Q: What does optB88-vdW//rev-vdW-DF2 give for the elementary step CH3C(C)CHCCH2* + * → CH3C(C)CH* + CH2C* on Ru(0001) (remark: the same calculation in rev-vdW-DF2 missed its lab check)?
A: The activation energy from the adsorbed reactant is 0.72 eV.

Task: estimate the HSE06 on r2SCAN geometries result for Bi-substituted SiGe (F-43m, Si-site dopant fraction 6.25%, dopant concentration 1.5×10²¹ cm⁻³) (periodically doped ordered alloy, neutral impurities, r2SCAN cell parameters from before doping, excluding SOC) (remark: not checked against measurements).
Answer: number of conduction-band electrons per donor 1 and calculated undoped host band gap 1.091 eV